DFT results

ordered Ba2Hg0.5Cd0.5As2 (space group Cm); r²SCAN, averaged at 300 K; average effective mass of holes 0.45 m_0
thallium borohydride (space group Pnma); r2SCAN meta-GGA; theoretical bandgap 3.91 eV
Zn2SeCl2 (space group C2); r²SCAN+rVV10, averaged at 300 K; average effective mass of holes 0.90 m_0
Dy2MgO2Cl4 (space group R-3m); r²SCAN+rVV10; average volume per atom 20.2 Å^3/atom
K2Na3Mg2P2 (space group I4/mmm); r²SCAN+rVV10; average volume per atom 29.9 Å^3/atom
K2PdSe2 (space group Immm); r²SCAN+rVV10; formation energy from the elements -1.05 eV per atom
potassium calcium triiodide (space group R3c), carriers: both; a calculation of masses (PBEsol's bands fitted to HSE06's, with spin-orbit coupling); HSE06 minimum direct CB1–CB2 splitting near the CBM 0.22 eV; HSE06 mean hole effective mass m_h* 1.09 m_0; m_h* in the lightest direction (HSE06) 0.66 m_0; HSE06 hole effective mass along the heaviest direction 1.60 m_0; HSE06 density-of-states hole mass m_dh 0.98 m_0; assured HSE06 hole DOS effective mass 0.98 m_0
CaAlAcO4 (space group I4mm); HSE06 hybrid DFT; theoretical direct band gap 4.98 eV
B1 cadmium(II) telluride; r²SCAN+rVV10; ρ 7.22 g/cc; signed distance to the hull of all other phases (positive above) 119 meV atom⁻¹; cohesive energy 2.31 eV per atom; density of states at the Fermi level 0.42 per eV per atom; vs experimental value: CdTe (F-43m): density = 5.85 g/cm³ (polycrystal, hot-pressed); CdTe (β, F-43m): cohesive energy = 2.08 eV per atom (298 K)
CaLu2Se4 (space group P2/m); perturbation theory for the dielectric response (r²SCAN); high-frequency relative permittivity used in polaron modelling 5.99
RbTlSb2Te4 (space group C2); r²SCAN+rVV10 (remark: without LO-TO splitting); maximum zone-center phonon frequency (no LO-TO splitting) 165 cm^-1
BaAg2Se2 (space group P-3m1); r2SCAN meta-GGA; electronic dielectric constant 7.24